1. HgMg7S6Se2 (Cm): hybrid DFT (HSE06) calculated bandgap 2.84 eV
2. WMoO6 (Imma), -1.5% biaxial strain in the (001) plane: HSE06@PBE calculated bandgap 1.78 eV